Calculated properties

formula & space group & system & method & calculated band gap [eV] \\
\hline
monoclinic GeSSe & P21/m & - & HSE06 & 0.51 \\
PdSe2F & C2221 & +1% uniaxial strain along [100] & PBEsol & 0.00 \\